First-principles data

Compound	Symmetry	Case	Method	WF [eV]
cubic BaSrMo2O6 (110)	Fm-3m, no. 225	-	DFT (r2SCAN)	3.67
monoclinic Pd4Cu3 (40-1)	C2/m, no. 12	-	DFT (r2SCAN)	4.92
monoclinic HfZrC (100)	C2/m, no. 12	-	DFT (r2SCAN)	4.50
InV2O5	Cmcm	(023) surface	DFT (r2SCAN)	4.29
orthorhombic HfPt3 (100)	Pmmn, no. 59	-	DFT (r2SCAN)	5.01
tetragonal Cu8Ge (301)	I4/mmm, no. 139	-	DFT (r2SCAN)	4.87
Rh5InAl4	P4/mmm	(001) surface	DFT (r2SCAN)	3.79
rhombohedral ThUC2 (10-17)	R-3m, no. 166	-	DFT (r2SCAN)	2.55
Sc3IrZn2	Cmmm	(151) surface	DFT (r2SCAN)	3.75
tetragonal CoNiSi4 (112)	P4/mmm, no. 123	spin-restricted	DFT (r2SCAN)	5.04
MoSi2-type Zr2Cu (107)	-	-	DFT (r2SCAN)	3.72
cubic TiMoTc2 (311)	Fm-3m, no. 225	-	DFT (r2SCAN)	3.83